First-principles data

Compound; Space group; Method; Result
CuMn3Fe8O16; R3m; r2SCAN+U; site moments (Cu) -0.52 μB
Rb2Sr2NpO6; C2/m; r2SCAN+U; site moments (Np) 1.07 μB
VCoNiPt; Pmmm; DFT (r2SCAN); "site moments (V) 1.57 μB; site moments (Co) -1.48 μB; site moments (Ni) -0.28 μB; site moments (Pt) -0.09 μB"
Rb2LaPuSe4; P2/m; r2SCAN+rVV10; site moments (Pu) 4.85 μB